DFT results

amorphous oxide of In and Ga in the atomic ratio 2:1, O atom (bonded to 1 In and 2 Ga at 1.80 to 2.13 Å), undefected host, quenched structure no. 6 | r2SCAN with semicore states (remark: such values missed their lab check; a learned potential made the glass) | ¹⁷O quadrupole coupling constant (C_Q): 5.98 MHz
amorphous oxide of Ga and Zn in the atomic ratio 2:1, O atom (bonded to 3 Ga; 2.79 Å from the defect) at interstitial H (charge -1; as H on metal; nearest metals Ga at 1.5 Å, Zn at 2.2 Å, Ga at 2.7 Å, Ga at 3.2 Å and Zn at 3.7 Å) | r2SCAN meta-GGA (remark: such values missed their lab check; a learned potential made the glass; usually not the lowest form at this charge) | ¹⁷O quadrupole coupling constant (C_Q): 5.49 MHz | asymmetry ηQ of the quadrupole coupling tensor: 0.41
amorphous indium gallium zinc oxide with an atomic ratio of In:Ga:Zn = 2:3:1, O atom (bonded to 3 In and 1 Ga; 3.71 Å from the defect) at interstitial H (charge -1; as a hydroxyl; nearest metals Zn at 2.4 Å, Ga at 2.6 Å, In at 2.7 Å, In at 2.8 Å and Ga at 3.0 Å) | HSE06 on r2SCAN geometries (remark: such values missed their lab check; a learned potential made the glass; it may ionize in a larger cell; metals trap two of the electrons, and in HSE06 such forms are almost never as stable as charge +1; the sign means little, as η is near 1) | ¹⁷O quadrupole coupling constant (C_Q): 3.23 MHz
amorphous Ga2O3, O atom (bonded to 3 Ga at 1.83 to 1.89 Å) (the 2nd highest in coupling of 3 such), defect-free, quenched sample 6 | r2SCAN with semicore states (remark: such values missed their lab check; a learned potential made the glass) | ¹⁷O quadrupole coupling constant (C_Q): 6.28 MHz